Simulation summary

formula, case, method, remark, Arrhenius activation energy of the reaction from the adsorbed state (250 °C) [eV], log10 of the rate constant of the reaction from the adsorbed state in s⁻¹ (250 °C), log10 of the reaction probability per collision (250 °C)
amorphous SiO2 with 4.1 OH per nm², "reaction O-H* + HfCp(NMe2)3 → O-Hf(C5H5)(NMe2)2* + HNMe2 (HfCp(NMe2)3 = (cyclopentadienyl)tris(dimethylamido)hafnium) at a full inhibitor layer of methanesulfonic acid (bound by MeSO3H + OH* → CH3SO3* + H2O; 3.4 per nm²), less one molecule per cell,, 1.45 nm² cell, gas at 10 Pa", transition-state theory on optB88-vdW//r2SCAN+rVV10, not checked against measurements; an unconfirmed saddle; one patch of a glass that a learned potential made; the slab has a lower form; with estimated vibrations, 0.50, 4.5, -5.6
amorphous Si3N4 with 4.3 NH2 and 4.3 NH per nm², "reaction N-H* + HfCp(NMe2)3 → N-Hf(C5H5)(NMe2)2* + HNMe2 (HfCp(NMe2)3 = (cyclopentadienyl)tris(dimethylamido)hafnium) at a full inhibitor layer of acetic acid (bound by AcOH + NH2* → C2H3O2* + NH3; 4.3 per nm²), 1.16 nm² cell, gas at 10 Pa", transition-state theory on ωB97M-V//r2SCAN+rVV10, "not checked against measurements; from a constrained structure, not a true saddle; its edge-sharing tetrahedra may be unusually reactive; one patch of a glass that a learned potential made; the slab has a lower form; with estimated vibrations", 1.80, -6.4, -19.1